With DFT (PBEsol), we obtain for an In dopant on a Sn site in Au5Sn (space group R32) (1 out of 4) a substitution energy E_sub of -0.1 eV.
With DFT (PBE), we obtain for a Ba dopant on a Sr site in O6SnSr2Zr (space group I4/m) (1 out of 6) (remark: doubtful: it includes the strain energy of another functional's geometry) a substitution energy E_sub of 0.1 eV.
Calculations on In substituting for Sn (site 1 of 2) in AuSn2 (space group Pbca) (1 in 16) with MACE-MPA-0 (machine-learned potential) yield a substitution energy E_sub of 0.0 eV.
Calculations on Co at a substitutional site in face-centered cubic ruthenium (1 out of 27) with SevenNet-l3i5 (machine-learned potential) yield a substitution energy E_sub of 0.2 eV.
With rVV10, we obtain for a Bi dopant on a Sb site (site 3 of 4) in ordered GeSb2Se0.5Te3.5 (space group P1) (1 out of 8) a substitution energy E_sub of -0.2 eV.
Calculations on a Zn dopant on a Ga site in ordered In0.5Ga0.5Te (space group R-3m) (1 out of 7) with DFT (PBEsol) yield a substitution energy E_sub of 0.0 eV.
With DFT (PBE), we obtain for a Sn dopant on a Sb site in LaPtSb (space group F-43m) (1 out of 8) a substitution energy E_sub of 0.7 eV.
Calculations on a Nb dopant on a Ti site in Hf3N6Ti2Zr (space group P-1) (1 out of 4) with r2SCAN meta-GGA yield a substitution energy E_sub of 1.4 eV.
Calculations on a Se dopant on a Te site in ordered Cd0.5Hg0.5Te (space group P-4m2) (1 out of 16) with DFT (PBEsol) yield a substitution energy E_sub of -0.2 eV.
Calculations on Bi substituting for Sn in Cu2NiSnSe4 (space group I-4) (1 in 4) with DFT (PBEsol) yield a substitution energy E_sub of 0.7 eV.
Calculations on a Fe dopant on a Ni site in CuNiTi (space group I4mm) (1 out of 9) with DFT-LDA yield a substitution energy E_sub of 0.5 eV.
Calculations on Fe substituting for Al in AlGa3P4 (space group P-43m) (1 in 4) with DFT (PBEsol) (remark: doubtful) yield a substitution energy E_sub of 2.2 eV.
With PET-OMAD-S (machine-learned potential), we obtain for an Al dopant on a Ge site (site 1 of 3) in ordered Sn0.25Ge0.75C (space group Pm) (1 out of 12) a substitution energy E_sub of -0.6 eV.
Calculations on P substituting for S (next to 3 Hf) in HfZrS4 (space group P-3m1) (under +1.5% of biaxial strain in the (0001) plane, 1 in 16) with PET-OMat-S+D3(BJ) (machine-learned potential) yield a substitution energy E_sub of 2.8 eV.
Calculations on a Sn dopant on an In site (site 3 of 4) in ordered InP0.75As0.25 (space group R3m) (1 out of 16) with DFT (PBE) (remark: doubtful: it includes the strain energy of another functional's geometry) yield a substitution energy E_sub of 0.9 eV.
Calculations on a Cs dopant on a K site in ordered K0.4Na0.6Br (space group I4/mmm) (1 out of 10) with r²SCAN+D4 (remark: doubtful: it includes the strain energy of another functional's geometry) yield a substitution energy E_sub of 0.4 eV.
With PBE+D3(BJ), we obtain for a Se dopant on a S site (site 2 of 2) in 4H-zinc sulfide (1 out of 16) (remark: doubtful: it includes the strain energy of another functional's geometry) a substitution energy E_sub of 0.5 eV.
Calculations on a Bi dopant on a Sn site in Ge2Sn (space group P-3m1) (1 out of 8) with PET-OMat-S (machine-learned potential) yield a substitution energy E_sub of 0.4 eV.
Calculations on an Au dopant on an Ir site (site 2 of 2) in Ir3V (space group I4/mmm) (1 out of 24) with r²SCAN+SOC (remark: doubtful: it includes the strain energy of another functional's geometry) yield a substitution energy E_sub of 1.1 eV.
With MACE-MPA-0 (machine-learned potential), we obtain for a Pd dopant on a Cu site in L12 Cu3Pt (1 out of 24) a substitution energy E_sub of 0.1 eV.
Calculations on a F dopant on a S site in Mg2OS (space group P4/mmm) (+0.5% (001) epitaxial strain, dopant fraction 1/8) with PET-MAD-S 1.6+D3(BJ) (machine-learned potential) yield a substitution energy E_sub of -2.3 eV.
With MS2, we obtain for a Co dopant on a Ni site (4-fold site) in As2LaNi2 (space group Cmme) (1 out of 12) (remark: doubtful: it includes the strain energy of another functional's geometry) a substitution energy E_sub of 0.1 eV.
With SevenNet-0 (machine-learned potential), we obtain for an As dopant on a N site (site 2 of 7) in AlGaIn5N7 (space group Cm) (1 out of 21) a substitution energy E_sub of 1.7 eV.
Calculations on O substituting for P in B2PN (space group P-4m2) (1 in 8) with r2SCAN meta-GGA yield a substitution energy E_sub of -2.7 eV.